At the DFT-PBE level, the (001) surface plane of Co-Al compound CoAl5 [P2/m] (13.0 Å thick) shows a density of electronic states g(E) within roughly 0.2 eV on either side of the Fermi level of 0.535 states/eV per atom. According to rSCAN, the (110) surface of Fe2PtCo [Pmmm] (6.3 Å film) has a density of electronic states g(E) within roughly 0.2 eV on either side of the Fermi level of 0.649 states/eV per atom, a spin polarisation in the vicinity of the Fermi level of -48.81 % and a highest spin moment of any atom of 3.172 μ_B.